Calculated properties

Crystal & Symmetry & Theory & Result \\
\hline
Mn2CoPt & P4/mmm & r2SCAN meta-GGA & energy of formation -0.43 eV per atom \\
niobium rhodium germanide NbRh5Ge & P4/mmm, No. 123 & r2SCAN meta-GGA & nearest neighbours (Rh–Ge) 2.47 Å; nearest neighbours (Nb–Rh) 2.71 Å; nearest neighbours (Rh–Rh) 2.71 Å \\
La-Sc-Pd-Al compound La2ScPd3Al4 & P-4m2, No. 115 & r2SCAN meta-GGA & absorption of a small sphere in water (400 to 700 nm) 25 μm²/μm³; absorption of a small sphere in water (700 to 1350 nm) 5.0 μm²/μm³ \\
La2InO2 & I4/mmm & r2SCAN meta-GGA & bulk over shear modulus 1.79; longitudinal sound speed 4.06 km/s; transverse sound speed 2.30 km/s; mean sound speed 2.55 km/s; Debye temperature 264 K; minimum lattice thermal conductivity 0.58 W/(m K) \\
Ba-Al-Sn compound BaAlSn3 & I4mm, No. 107 & r2SCAN meta-GGA & mean Bader charge (Ba) 1.29 e; mean Bader charge (Al) 0.81 e; mean Bader charge (Sn) -0.70 e \\
Sc-Au-In compound ScAu4In & Cmmm, No. 65 & r2SCAN meta-GGA & colour CIELAB (L*) 79; colour CIELAB (a*) -1; colour CIELAB (b*) -1; colour CIELAB (C*) 2 \\
K2Os3WO12 & Cm & r2SCAN meta-GGA & electron density of states mass 6.6 m_e; effective density of conduction states at 300 K 4.3e+20 per cm³; distance to the next conduction band of its spin 0.14 eV; hole mass 2.7 m_e; hole density of states mass 6.0 m_e; effective density of valence states at 300 K 3.7e+20 per cm³ \\
CdAlIO6 & P-31c, No. 163 & r2SCAN meta-GGA & electrons per atom (filled shells, O 2p) 5.1; band centre from the valence band top (filled shells, O 2p) -2.30 eV \\